{"compound": "reaction Ru(chd)(CO)3* + O* → Ru(cyclo[CH2CHCHCHCHCH])(CO)3* + OH* on Ru(10-15)", "system": "chd: 1,3-cyclohexadiene", "method": "harmonic transition-state theory on r2SCAN+rVV10//rev-vdW-DF2", "remark": "the same calculation in rev-vdW-DF2 missed its lab check on barriers; the barrier may be far too high, as the path may not begin at the reactant's lowest pose", "base-10 logarithm of the per-site forward rate constant in s⁻¹ at 200 °C and unit coverages": -1.1, "base-10 logarithm of the per-site forward rate constant in s⁻¹ at 300 °C and unit coverages": 1.4, "base-10 logarithm of the per-site forward rate constant in s⁻¹ at 400 °C and unit coverages": 3.2, "log10(k_rev/s⁻¹) at 300 °C, per site at unit coverages": -8.6}
{"compound": "splitting of SiBr2N(CH3)2* into N(CH3)2* and SiBr2* on the C54-TiSi2(111) surface with silicon as the outermost layer", "method": "harmonic transition-state theory on RPBE//rev-vdW-DF2", "log10(k1/s⁻¹), forward step, T = 200 °C": 8.5, "log10(k1/s⁻¹), forward step, T = 300 °C": 9.4, "log10(k1/s⁻¹), forward step, T = 400 °C": 10.1, "log10(k_rev/s⁻¹) at 300 °C, per site at unit coverages": 11.6}
{"compound": "the reaction AlH2(Me-amd)* → AlH(Me-amd)* + H* on Rh(111)", "system": "Me-amd: N,N'-dimethylacetamidinate", "method": "harmonic transition-state theory on r2SCAN+rVV10//rev-vdW-DF2", "remark": "the same calculation in rev-vdW-DF2 missed its lab check on barriers; a bond is so stretched that an adsorbate may be little more than its pieces; the path may not begin at the reactant's pose; no saddle was found on the path; the slab's lower magnetic state isn't used", "log10(k1/s⁻¹), forward step, T = 200 °C": 13.0, "log10(k1/s⁻¹), forward step, T = 300 °C": 13.1, "log10(k1/s⁻¹), forward step, T = 400 °C": 13.1}
{"compound": "reaction Mo((CH3)3CN)(N(CH3)2)2* → Mo(N(CH3)2)2* + (CH3)3CN* on Mo(111)", "method": "harmonic transition-state theory on RPBE//rev-vdW-DF2", "log10(k1/s⁻¹), forward step, T = 200 °C": 11.2, "log10(k1/s⁻¹), forward step, T = 300 °C": 11.5, "log10(k1/s⁻¹), forward step, T = 400 °C": 11.7}
{"compound": "decomposition SiH2Cl* → SiHCl* + H* over Ni-terminated δ-Ni2Si(100), indexed with b < a < c", "method": "harmonic transition-state theory on rev-vdW-DF2", "remark": "this method missed its lab check on barriers", "log10(k1/s⁻¹), forward step, T = 200 °C": 10.7, "log10(k1/s⁻¹), forward step, T = 300 °C": 11.2, "log10(k1/s⁻¹), forward step, T = 400 °C": 11.6, "log10(k_rev/s⁻¹) at 300 °C, per site at unit coverages": 12.9}
{"compound": "scission of surface-bound Ir(C2H5)F5 into surface-bound IrF5 and C2H5 on Ir(111)", "method": "harmonic transition-state theory on optB88-vdW//rev-vdW-DF2", "remark": "the same calculation in rev-vdW-DF2 missed its lab check on barriers; only an estimate, as no saddle converged", "log10(k1/s⁻¹), forward step, T = 200 °C": -2.9, "log10(k1/s⁻¹), forward step, T = 300 °C": -0.2, "log10(k1/s⁻¹), forward step, T = 400 °C": 1.8, "log10(k_rev/s⁻¹) at 300 °C, per site at unit coverages": -2.4}
{"compound": "the reaction CH2CH2I* → CH2ICH* + H* on W(110)", "method": "harmonic transition-state theory on r2SCAN+rVV10//rev-vdW-DF2", "remark": "the same calculation in rev-vdW-DF2 missed its lab check on barriers; the path may rise further; only an estimate, as no saddle converged", "log10(k1/s⁻¹), forward step, T = 200 °C": 10.8, "log10(k1/s⁻¹), forward step, T = 300 °C": 11.3, "log10(k1/s⁻¹), forward step, T = 400 °C": 11.7, "log10(k_rev/s⁻¹) at 300 °C, per site at unit coverages": 8.0}
{"compound": "CH3CH(CH3)NC(CH3)NC(CH3)CH3* → CH3CH(CH3)NC(CH3)NC(CH2)CH3* + H* on Al/Ni-terminated NiAl(110)", "method": "harmonic transition-state theory on RPBE//rev-vdW-DF2", "remark": "the reactant is unbound in this method, so this means little", "log10(k1/s⁻¹), forward step, T = 200 °C": 5.5, "log10(k1/s⁻¹), forward step, T = 300 °C": 6.8, "log10(k1/s⁻¹), forward step, T = 400 °C": 7.8}
{"compound": "Mo(HCl)(NH)Cl* → Mo(NH)Cl* + HCl* on the Mo/N-terminated β-Mo2N(001) surface", "method": "harmonic transition-state theory on optB88-vdW//rev-vdW-DF2", "remark": "the same calculation in rev-vdW-DF2 missed its lab check on barriers; only an estimate, as no saddle converged", "log10(k1/s⁻¹), forward step, T = 200 °C": 13.0, "log10(k1/s⁻¹), forward step, T = 300 °C": 13.1, "log10(k1/s⁻¹), forward step, T = 400 °C": 13.0, "log10(k_rev/s⁻¹) at 300 °C, per site at unit coverages": 11.6}
{"compound": "Langmuir–Hinshelwood step CuCl(ad) + Al(CH3CH(CH2)CH3)2(ad) → Cu(ad) + Al(CH3CH(CH2)CH3)2Cl(ad) on Al-terminated θ-CuAl2(001)", "method": "harmonic transition-state theory on rev-vdW-DF2", "remark": "this method missed its lab check on barriers; the saddle has no imaginary mode on a rigid slab; the surface itself rearranges", "base-10 logarithm of the per-site forward rate constant in s⁻¹ at 200 °C and unit coverages": 6.4, "base-10 logarithm of the per-site forward rate constant in s⁻¹ at 300 °C and unit coverages": 7.4, "base-10 logarithm of the per-site forward rate constant in s⁻¹ at 400 °C and unit coverages": 8.0}
{"compound": "the reaction Ta(HCl)(NH)* → Ta(NH)* + HCl* on N-terminated ε-TaN(10-11)", "method": "harmonic transition-state theory on r2SCAN+rVV10//rev-vdW-DF2", "remark": "the same calculation in rev-vdW-DF2 missed its lab check on barriers; a lower path, on which other bonds change too, may exist; a reactant or product has no intact minimum; further bonds break past the saddle", "log10(k1/s⁻¹), forward step, T = 200 °C": 6.1, "log10(k1/s⁻¹), forward step, T = 300 °C": 7.3, "log10(k1/s⁻¹), forward step, T = 400 °C": 8.2}
{"compound": "splitting of SiH2N(CH3)2* into N(CH3)2* and SiH2* on the TaSi2(10-12) surface with silicon as the outermost layer", "method": "harmonic transition-state theory on rev-vdW-DF2", "remark": "this method missed its lab check on barriers; the barrier may be too low, as DFT didn't follow the whole path", "log10(k1/s⁻¹), forward step, T = 200 °C": 7.9, "log10(k1/s⁻¹), forward step, T = 300 °C": 8.8, "log10(k1/s⁻¹), forward step, T = 400 °C": 9.4, "log10(k_rev/s⁻¹) at 300 °C, per site at unit coverages": 7.6}
{"compound": "bond cleavage in adsorbed (CH3)3CNH yielding (CH3)3CN* + H* on the Mo/Si termination of tetragonal MoSi2(110)", "method": "harmonic transition-state theory on r2SCAN+rVV10//rev-vdW-DF2", "remark": "the same calculation in rev-vdW-DF2 missed its lab check on barriers", "log10(k1/s⁻¹), forward step, T = 200 °C": 7.6, "log10(k1/s⁻¹), forward step, T = 300 °C": 8.6, "log10(k1/s⁻¹), forward step, T = 400 °C": 9.3, "log10(k_rev/s⁻¹) at 300 °C, per site at unit coverages": 0.1}